Simulation summary

Within HISS, ScGaN2 (Cm) is found to have a computed smallest direct gap of 3.685 eV.
The neutral Ge vacancy (site 2 of 2) in GeY₂ (P31m, #157) (Y-rich limit, 27-atom supercell) was studied in PBEsol, where its defect formation energy equals 1.06 eV.
Within r2SCAN, BaCuScTe₃ (P2₁/m, #11) is found to have a mean electron mass of 0.55 electron masses.
Ta replacing Ti in CaO₁₂Pd₃Ti₄ (Im3̄, #204) (sublattice concentration 1/8) was studied in r2SCAN, where its lattice constant a equals 7.536 Å, its mean distance from the doped site to its 6 nearest neighbours equals 1.992 Å and its change in volume per atom equals 1.252 %.
Within HSE06, Cu replacing Sn in stannous selenide (SnSe) (I4/m, #87) (sublattice concentration 1/12) (remark: doubtful: it includes the strain energy of another functional's geometry) is found to have a substitution energy of 1.10 eV.
A neutral Al self-interstitial in Al₂C₄Mo₃Nb₃ (P3m1, #156) (48 atoms per supercell, pure elements as reference) was studied in SCAN (remark: doubtful: it includes the strain energy of another functional's geometry), where its defect formation energy equals 2.41 eV.
Within optPBE-vdW, a FeMoTi₂(110) slab (P4/mmm, #123) (6.4 Å thick film) is found to have a work function of 4.58 eV.
The neutral Ba vacancy in BaIn₃Zn (I4mm, #107) (25-atom host supercell) was studied in MS0, where its density of states within about 0.4 eV of the Fermi level equals 0.404 states/eV per atom.
In3Ga21Te10Br2S12 (P3) (far pair) was studied in rVV10, where its shortest distance between the two Br atoms equals 6.742 Å.
The (100) surface of MnFeAl (P4/nmm) (4.2 Å film) was studied in PBEsol+SOC, where its density of states within about 0.2 eV of the Fermi level equals 0.948 states/eV per atom, its largest spin moment on one atom equals 3.254 μB and its largest orbital moment on one atom, in size equals 0.084 μB.
Within r2SCAN+D3(BJ), IRhSe (P2₁/m, #11) is found to have a volume of 25.6 Å³ per atom.
Within HSE06, a neutral O self-interstitial in LaMnO₆Sb (P312, #149) (27 atoms per supercell, pure elements as reference) (remark: doubtful: it includes the strain energy of another functional's geometry) is found to have a defect formation energy of 1.69 eV.
Within BLYP, a Ba₂LaO₆Rh(110) slab (Fm3̄m, #225) (12.0 Å thick film) is found to have a net moment of 0.20 μB per atom.
Pb replacing Hf (site 2 of 2) in ordered Hf₀.₆Ti₀.₄N (I4/mmm, #139) (sublattice concentration 1/15) was studied in r2SCAN, where its lattice constant a equals 3.154 Å, its lattice constant c equals 22.36 Å, its mean distance from the doped site to its 6 nearest neighbours equals 2.419 Å and its change in volume per atom equals 2.129 %.
Sn replacing P in distrontium diphosphate (Sr₂P₂O₇) (C2/m, #12) (25% Sn doping) was studied in DD-r2SCANH, where its computed widest gap near the Fermi level equals 4.156 eV, its computed gap between filled and empty levels equals 2.890 eV, its net spin moment of the cell equals 1 μB and its largest spin moment on one atom equals 0.726 μB.
Within PBEsol, a neutral V-on-Nb antisite in NbVGe2Sb2 (P4mm) (24-atom cell, from the pure elements) is found to have a defect formation energy of 0.63 eV.
Te substituting for Nb in tetragonal YNbO4 (I41/a) (25% Te) was studied in r2SCAN (remark: doubtful: the cells may differ in a second way, such as a distortion that only some of them made, so their differences needn't come from the stated change), where its largest spin moment on one atom equals 0.195 μB.
The neutral Ga vacancy (site 7 of 7) in ordered In₀.₁₂₅Ga₀.₈₇₅P₀.₁₂₅Sb₀.₈₇₅ (Cm, #8) (32-atom host supercell) was studied in HSE06, where its computed widest gap near the Fermi level equals 0.513 eV and its computed gap between filled and empty levels equals 0.000 eV.
Within HSE06, a Ge₂Sn(110) slab (Imma, #74) (4.0 Å thick hydrogen-passivated film) is found to have an ionization potential of 6.04 eV.
Within HSE12, an atomically thin sheet of H₂S₂SeTh₂ is found to have an electron affinity of 4.09 eV.
a Mo₃Ti(110) slab (Fm3̄m, #225) (11.0 Å thick film) was studied in SCAN+rVV10, where its computed band gap equals 0.00 eV.
Within r2SCAN, ordered Ge₀.₅Sn₀.₅S₀.₂₅Te₀.₇₅ (P4mm, #99) is found to have a volume of 28.3 Å³ per atom.
The (100) surface of Pt8Ge (I4/mmm) (16.5 Å film) was studied in SCAN+rVV10, where its work function equals 5.27 eV.
a GeRh₅Sc₆(001) slab (Immm, #71) (6.8 Å thick film) was studied in LDA (remark: doubtful: it includes the strain energy of another functional's geometry), where its surface energy equals 1.93 J/m².